First-principles data

Crystal, Symmetry, Case, Functional, Remark, Result, observed
B6As5Sb, Pm, "-3% biaxial strain in the (100) plane, other dimensions held", PBEsol, -, m_h* (harmonic average over directions) 0.239 m0; energy difference ΔE with respect to the unstrained lattice 30.46 meV atom⁻¹; mean in-plane stress σ_∥ (positive = tensile) -12.05 GPa, -
Nb2BiN6, C2/m, -, PBEsol, -, lowest optical phonon frequency at Γ (imaginary shown as negative) -284.3 1/cm, -
Cr2Ge4SeTe5, C2/m, -, SevenNet-0 (machine-learned potential), without LO-TO splitting, top zone-centre optical mode 172 1/cm, -
Sr2TaNO3, Immm, at 6 GPa, PBEsol, -, m_h* (harmonic average over directions) 0.322 m0, -
Bi2S3, Pccn, +0.8% biaxial strain in the (001) plane, HSE06, -, calculated energy band gap 2.4 eV, "unstrained Bi2S3 (orthorhombic, Pnma): band gap = 1.25 eV"
CIF3, Cmc21, -, HSE06+D3, -, lattice constant a 8.097 angstrom; unit-cell edge length b 10.81 angstrom; unit cell dimension c 4.910 angstrom; mass density 3.027 g/cc; mean nearest-neighbour distance 1.495 angstrom; shortest C nearest-neighbour distance 1.334 angstrom, -
PbGe4, R-3m, on the lattice of SnGe4, r²SCAN+rVV10, -, calculated energy band gap 0.0 eV, -
MnH2, I4/mmm, at 15 GPa, PBEsol, not the ground state, net magnetization 0.0 Bohr magnetons per atom, -
HfSn2SSe5, P3m1, -, rev-vdW-DF2, doubtful: two programs disagree under rev-vdW-DF2, m_h* (harmonic average over directions) 0.654 m0, -
rutile SnO2, -, -2.25% biaxial strain in the (100) plane, PBEsol, -, CBM effective mass 0.21 m0, unstrained SnO2 (P42/mnm): electron mass = 0.3 m_e (density-of-states)
ordered Mg0.5Zn0.5Ga2O4, Amm2, on the lattice of MgZnAl4O8, r2SCAN, -, optical absorption threshold at 10 per micron 5.606 eV; reflectivity R(λ = 589 nm) 10.17 %; refractive index at 589 nm 1.936; imaginary part of the refractive index at 589 nm 0.000; refractive index at 193 nm 2.223; imaginary part of the refractive index at 193 nm 0.243, "unstrained Mg0.5Zn0.5Ga2O4 (alloy, spinel, Fd-3m): refractive index = 2.013 (single crystal, at 300 nm, ellipsometry)"
Cd5Hg2Se7, R3m, -, PET-OMat-S (machine-learned potential), -, E_form -0.5 eV/atom, -
TaVIr10, Imm2, +2.4% biaxial strain in the (001) plane, PBEsol, -, cell volume per atom 15 Å^3/atom, -
Au2CuIn, Pmmn, -, r2SCAN, -, lattice constant a 4.575 angstrom; unit-cell edge length b 5.793 angstrom; unit cell dimension c 5.149 angstrom; mass density 13.93 g/cc; mean nearest-neighbour distance 2.781 angstrom; shortest distance between gold and a neighbouring atom 2.761 angstrom, -
MoS2, P-6m2, -1.5% biaxial strain in the (0001) plane, r²SCAN+D3(BJ), -, calculated minimum direct band gap 1.952 eV, -
HgTe, P3221, -2.4% uniaxial strain along [0001], r2SCAN, -, median photon energy of the optical transitions 2.965 eV; energy difference ΔE with respect to the unstrained lattice 1.803 meV atom⁻¹; uniaxial stress σ (positive in tension) -0.715 GPa, -